Computed values

C₄H₁₂N₂O₈P₂Zn₂ (P1̄) was studied in r²SCAN+rVV10, where its mean Bader basin volume (N) equals 10.2 Å³, its mean Bader basin volume (H) equals 4.2 Å³, its mean Bader basin volume (Zn) equals 10.9 Å³, its mean Bader basin volume (C) equals 7.6 Å³, its mean Bader basin volume (P) equals 2.8 Å³ and its mean Bader basin volume (O) equals 16.1 Å³.
Within DFT (r2SCAN), Zn2HfO4 (C2/m) is found to have a mean Bader basin volume (Zn) of 11.0 Å³, a mean Bader basin volume (Hf) of 10.1 Å³ and a mean Bader basin volume (O) of 14.2 Å³.
Within DFT (r2SCAN), Sc₂ZrRh₅Ge₂ (P4/mbm) is found to have a mean Bader basin volume (Sc) of 10.9 Å³, a mean Bader basin volume (Zr) of 13.2 Å³, a mean Bader basin volume (Rh) of 20.1 Å³ and a mean Bader basin volume (Ge) of 13.7 Å³.
CrPd8Au2 (C2/m) was studied in DFT (r2SCAN), where its mean Bader basin volume (Cr) equals 10.6 Å³, its mean Bader basin volume (Pd) equals 15.4 Å³ and its mean Bader basin volume (Au) equals 17.2 Å³.
Within DFT (r2SCAN), Y₁₂Al₇P (I4/mcm) is found to have a mean Bader basin volume (Y) of 19.0 Å³, a mean Bader basin volume (Al) of 37.1 Å³ and a mean Bader basin volume (P) of 30.0 Å³.
Within DFT (r2SCAN), Ba3Pd2 (R-3c) is found to have a mean Bader basin volume (Ba) of 37.2 Å³ and a mean Bader basin volume (Pd) of 44.4 Å³.
Y₂MgCo₂ (C2/c) was studied in DFT (r2SCAN), where its mean Bader basin volume (Y) equals 17.9 Å³, its mean Bader basin volume (Mg) equals 9.4 Å³ and its mean Bader basin volume (Co) equals 29.0 Å³.
Within DFT (r2SCAN), YSc₂MgRh₄ (R3̄m) is found to have a mean Bader basin volume (Y) of 13.4 Å³, a mean Bader basin volume (Sc) of 10.3 Å³, a mean Bader basin volume (Mg) of 5.4 Å³ and a mean Bader basin volume (Rh) of 24.0 Å³.
Cs₂CaMgAs₂ (P4̄m2) was studied in r²SCAN+rVV10, where its mean Bader basin volume (Cs) equals 39.7 Å³, its mean Bader basin volume (Ca) equals 14.6 Å³, its mean Bader basin volume (Mg) equals 8.5 Å³ and its mean Bader basin volume (As) equals 48.1 Å³.
Within r²SCAN+rVV10, Cd(SH)₂ (P1̄) is found to have a mean Bader basin volume (Cd) of 21.1 Å³, a mean Bader basin volume (H) of 6.4 Å³ and a mean Bader basin volume (S) of 28.9 Å³.
Within DFT (r2SCAN), Ca₂Zn₃Ga₂ (C2/m) is found to have a mean Bader basin volume (Ca) of 14.6 Å³, a mean Bader basin volume (Zn) of 20.2 Å³ and a mean Bader basin volume (Ga) of 24.9 Å³.
Within r²SCAN+U, CuSO4 (P-42c) is found to have a mean Bader basin volume (Cu) of 10.6 Å³, a mean Bader basin volume (S) of 3.4 Å³ and a mean Bader basin volume (O) of 15.5 Å³.
Within r²SCAN+rVV10, LaAgTe₂ (P2₁/c) is found to have a mean Bader basin volume (Ag) of 24.8 Å³, a mean Bader basin volume (La) of 23.6 Å³ and a mean Bader basin volume (Te) of 43.0 Å³.
Ca₂NiIr₃Ga₄ (P4̄m2) was studied in DFT (r2SCAN), where its mean Bader basin volume (Ca) equals 13.2 Å³, its mean Bader basin volume (Ni) equals 15.4 Å³, its mean Bader basin volume (Ir) equals 25.9 Å³ and its mean Bader basin volume (Ga) equals 14.4 Å³.
Within DFT (r2SCAN), DyRhGe₂ (Immm) is found to have a mean Bader basin volume (Dy) of 16.6 Å³, a mean Bader basin volume (Rh) of 19.9 Å³ and a mean Bader basin volume (Ge) of 19.1 Å³.
Within r²SCAN+rVV10, RbCdGeP₂ (P1̄) is found to have a mean Bader basin volume (Rb) of 27.8 Å³, a mean Bader basin volume (Cd) of 21.2 Å³, a mean Bader basin volume (Ge) of 17.2 Å³ and a mean Bader basin volume (P) of 30.9 Å³.
Within r²SCAN+U, Pu₄PI₅ (C2/m) is found to have a mean Bader basin volume (Pu) of 24.9 Å³, a mean Bader basin volume (P) of 30.6 Å³ and a mean Bader basin volume (I) of 46.9 Å³.
Within DFT (r2SCAN), Ca₄Ni₂Zn₃ (C2/m) is found to have a mean Bader basin volume (Ca) of 17.4 Å³, a mean Bader basin volume (Ni) of 24.3 Å³ and a mean Bader basin volume (Zn) of 27.9 Å³.
CaMnSb₃ (Pbcm) was studied in DFT (r2SCAN), where its mean Bader basin volume (Ca) equals 15.0 Å³, its mean Bader basin volume (Mn) equals 13.9 Å³ and its mean Bader basin volume (Sb) equals 33.4 Å³.
NaCa₂BiCl₈ (P2/m) was studied in r²SCAN+rVV10, where its mean Bader basin volume (Na) equals 9.2 Å³, its mean Bader basin volume (Ca) equals 13.3 Å³, its mean Bader basin volume (Bi) equals 20.3 Å³ and its mean Bader basin volume (Cl) equals 34.0 Å³.
Within DFT (r2SCAN), Rb₃Ag₂F₆ (I4/mmm) is found to have a mean Bader basin volume (Rb) of 25.8 Å³, a mean Bader basin volume (Ag) of 18.2 Å³ and a mean Bader basin volume (F) of 15.8 Å³.
K2HgZnBr6 (R3) was studied in r²SCAN+rVV10, where its mean Bader basin volume (K) equals 23.0 Å³, its mean Bader basin volume (Hg) equals 26.6 Å³, its mean Bader basin volume (Zn) equals 14.9 Å³ and its mean Bader basin volume (Br) equals 39.5 Å³.
ZrTiAs2 (P63mc) was studied in DFT (r2SCAN), where its mean Bader basin volume (Zr) equals 14.4 Å³, its mean Bader basin volume (Ti) equals 10.5 Å³ and its mean Bader basin volume (As) equals 25.3 Å³.
Cs₂Th₂S₅ (Cmce) was studied in r²SCAN+rVV10, where its mean Bader basin volume (Cs) equals 36.8 Å³, its mean Bader basin volume (Th) equals 20.2 Å³ and its mean Bader basin volume (S) equals 29.3 Å³.